- rhombohedral Zr2AgB3 in R-3m, no. 166, compare: mixture: LDA against the same mixture relaxed again ΔE_LDA vs. competing-phase mixture 48 meV atom⁻¹
- orthorhombic FeB2 in Pmmn, no. 59, compare: mixture: LDA against the same mixture relaxed again ΔE_LDA vs. competing-phase mixture -48 meV atom⁻¹
- monoclinic Ta2NiH3 in Cc, no. 9, compare: mixture: LDA against the same mixture relaxed again ΔE_LDA vs. competing-phase mixture 4 meV atom⁻¹
- orthorhombic Ti2NiB2 in Cmmm, no. 65, compare: mixture: LDA against the same mixture relaxed again ΔE_LDA vs. competing-phase mixture 33 meV atom⁻¹
- cubic Sc6Co8Ir8Si7 in Fm-3m, no. 225, compare: mixture: LDA against the same mixture relaxed again ΔE_LDA vs. competing-phase mixture 9 meV atom⁻¹
- monoclinic YScFe2CoIr in Cm, no. 8, compare: mixture: LDA against the same mixture relaxed again ΔE_LDA vs. competing-phase mixture -52 meV atom⁻¹
- triclinic Ba3CS in P-1, no. 2, compare: mixture: LDA against the same mixture relaxed again ΔE_LDA vs. competing-phase mixture 56 meV atom⁻¹
- Sr3NiPt5 in P-3m1, compare: mixture: LDA against the same mixture relaxed again ΔE_LDA vs. competing-phase mixture -13 meV atom⁻¹